Calculated properties

At the r2SCAN+rVV10 level, As5 Hf1 La4 [#79] shows an As 4p electron count per atom (filled states) of 3.8 and a mean energy of the filled arsenic 4p states measured from the Fermi level of -2.58 eV.
At the r2SCAN level, fergusonite LaNbO4 [C2/c] shows a La 5d electron count per atom (filled states) of 1.1, an occupied La 5d band center relative to the valence band maximum of -2.59 eV, a La 4f electron count per atom (filled states) of 0.2, an occupied La 4f band center relative to the valence band maximum of -1.61 eV, a Nb 4d electron count per atom (filled states) of 2.6 and an occupied Nb 4d band center relative to the valence band maximum of -3.11 eV.
At the r2SCAN level, Cr2 Ga1 O8 Tl1 [#164] shows a Tl 6s electron count per atom (filled states) of 1.9, an occupied Tl 6s band center relative to the valence band maximum of -1.68 eV, a Tl 6p electron count per atom (filled states) of 0.4, an occupied Tl 6p band center relative to the valence band maximum of -2.76 eV, a Ga 4s electron count per atom (filled states) of 0.4 and an occupied Ga 4s band center relative to the valence band maximum of -6.64 eV.
At the r2SCAN level, CaAgAuIn [F-43m] shows an Ag 4d electron count per atom (filled states) of 9.9, a mean energy of the filled silver 4d states measured from the Fermi level of -5.12 eV, an Au 5d electron count per atom (filled states) of 9.7, a mean energy of the filled gold 5d states measured from the Fermi level of -4.63 eV, an In 5s electron count per atom (filled states) of 1.5 and a mean energy of the filled indium 5s states measured from the Fermi level of -5.59 eV.
At the r2SCAN level, Zr6AlSn [P-6m2] shows a Sn 5p electron count per atom (filled states) of 3.0 and a mean energy of the filled tin 5p states measured from the Fermi level of -3.12 eV.
At the r2SCAN level, TiNiZnAl [F-43m] shows a Ti 3d electron count per atom (filled states) of 3.2, a mean energy of the filled titanium 3d states measured from the Fermi level of -2.42 eV, a Ni 3d electron count per atom (filled states) of 8.9, a mean energy of the filled nickel 3d states measured from the Fermi level of -2.53 eV, a Zn 3d electron count per atom (filled states) of 9.9 and a mean energy of the filled zinc 3d states measured from the Fermi level of -8.30 eV.
At the r2SCAN level, Ac(CN2)F [P21/m] shows an Ac 6d electron count per atom (filled states) of 1.0, an occupied Ac 6d band center relative to the valence band maximum of -4.01 eV, an Ac 5f electron count per atom (filled states) of 0.4, an occupied Ac 5f band center relative to the valence band maximum of -3.59 eV, a C 2p electron count per atom (filled states) of 1.9 and an occupied C 2p band center relative to the valence band maximum of -4.59 eV.
At the r2SCAN level, Ag3 Au1 [#59] shows an Ag 4d electron count per atom (filled states) of 9.9, a mean energy of the filled silver 4d states measured from the Fermi level of -4.68 eV, an Au 5d electron count per atom (filled states) of 9.8 and a mean energy of the filled gold 5d states measured from the Fermi level of -4.31 eV.
At the r2SCAN level, Rh1 Sn1 U1 [#189] shows a U 6d electron count per atom (filled states) of 2.6, a mean energy of the filled uranium 6d states measured from the Fermi level of -2.82 eV, a U 5f electron count per atom (filled states) of 3.0, a mean energy of the filled uranium 5f states measured from the Fermi level of -0.70 eV, a Rh 4d electron count per atom (filled states) of 8.3 and a mean energy of the filled rhodium 4d states measured from the Fermi level of -2.87 eV.
At the r2SCAN level, LaTc2Si2B [P4/mmm] shows a Si 3p electron count per atom (filled states) of 2.7, a mean energy of the filled silicon 3p states measured from the Fermi level of -3.61 eV, a B 2p electron count per atom (filled states) of 2.3 and a mean energy of the filled boron 2p states measured from the Fermi level of -3.90 eV.
According to r2SCAN, LaY2Rh9 [R-3m] has a La 5d electron count per atom (filled states) of 2.1, a mean energy of the filled lanthanum 5d states measured from the Fermi level of -2.71 eV, a La 4f electron count per atom (filled states) of 0.2, a mean energy of the filled lanthanum 4f states measured from the Fermi level of -1.83 eV, an Y 4d electron count per atom (filled states) of 1.9 and a mean energy of the filled yttrium 4d states measured from the Fermi level of -2.37 eV.
According to r2SCAN, Ni7 Ti3 [#2] has a Ti 3d electron count per atom (filled states) of 2.9, a mean energy of the filled titanium 3d states measured from the Fermi level of -2.52 eV, a Ni 3d electron count per atom (filled states) of 8.8 and a mean energy of the filled nickel 3d states measured from the Fermi level of -2.26 eV.
According to r2SCAN, Al5 Ba1 Cu1 Ni1 [#44] has a Ba 5p electron count per atom (filled states) of 5.9, a mean energy of the filled barium 5p states measured from the Fermi level of -13.24 eV, a Ni 3d electron count per atom (filled states) of 8.9, a mean energy of the filled nickel 3d states measured from the Fermi level of -2.33 eV, a Cu 3d electron count per atom (filled states) of 9.7 and a mean energy of the filled copper 3d states measured from the Fermi level of -4.06 eV.
At the r2SCAN+rVV10 level, C9H8CuN4O3 [P-1] shows a N 2p electron count per atom (filled states) of 3.3, an occupied N 2p band center relative to the valence band maximum of -4.91 eV, a H 1s electron count per atom (filled states) of 0.6 and an occupied H 1s band center relative to the valence band maximum of -6.08 eV.
At the r2SCAN+rVV10 level, La1 Rb1 Si1 Te4 [#11] shows a Rb 4p electron count per atom (filled states) of 6.0, an occupied Rb 4p band center relative to the valence band maximum of -11.35 eV, a La 5d electron count per atom (filled states) of 1.8, a La 4f electron count per atom (filled states) of 0.2, an occupied La 4f band center relative to the valence band maximum of -1.24 eV and a Si 3p electron count per atom (filled states) of 2.5.
According to r2SCAN+rVV10, Ba5Sb8S17 [C2/c] has a Ba 5p electron count per atom (filled states) of 6.0, an occupied Ba 5p band center relative to the valence band maximum of -12.14 eV, a Sb 5s electron count per atom (filled states) of 1.8, an occupied Sb 5s band center relative to the valence band maximum of -8.13 eV, a Sb 5p electron count per atom (filled states) of 2.4 and a S 3p electron count per atom (filled states) of 4.9.